{"formula": "BaWS4", "sg": "P21/c", "xc": "r2SCAN+rVV10", "energy spacing of the two uppermost valence bands [eV]": 0.07}